| Compound | Space group | Case | Functional | Remark | Result | experiment |
|---|---|---|---|---|---|---|
| Cr2W3 | P4/mmm | (110) facet, d_slab = 8.6 Å | TM | doubtful: it includes the strain energy of another functional's geometry | surface energy per unit area 3.8 J/m^2 | - |
| Ca3La3Pd4 | C2 | neutral La vacancy (site 1 of 2), 30-atom cell | HSE | - | D(E) averaged from about 0.4 eV below to about 0.4 eV above E_F 0.511 states/eV per atom | - |
| Ga4AlAs4Sb | R3m | (11-20) surface, 4.1 Å film | HSE | - | average nearest-neighbor distance ⟨d_NN⟩ 2.421 Å; film thickness measured between the outermost atomic centers 2.992 Å; minimum interatomic distance 2.390 Å | - |
| monoclinic HfO2 | P21/c | (100) surface, 5.0 Å film | mBEEF | - | CBM depth below vacuum 3.7 eV | HfO2 (phase not stated): electron affinity = 2.5 eV |
| Zn2Sn2AsSb3 | C2 | Se substituting for Sb (site 1 of 2), 1 in 12 | r²SCAN | - | length of lattice vector a 13.79 Å; cell length b 6.213 Å; c-axis lattice parameter 6.213 Å; ⟨d_NN⟩ (dopant site, 4-fold coordination) 2.697 Å; change in average atomic volume -0.269 % | - |
| VCuK2S4 | Fddd | (100) facet, d_slab = 4.0 Å | HSEsol | doubtful: it includes the strain energy of another functional's geometry | surface energy per unit area 0.8 J/m^2 | - |
| VWS4 | Pmma | two-dimensional crystal, 1-layer | rev-vdW-DF2 | - | heat of formation -0.9 eV per atom | - |
| Sc2Se2Te | Immm | (100) facet, d_slab = 7.8 Å | HSE | - | average nearest-neighbor distance ⟨d_NN⟩ 2.609 Å; film thickness measured between the outermost atomic centers 6.223 Å; minimum interatomic distance 2.480 Å | - |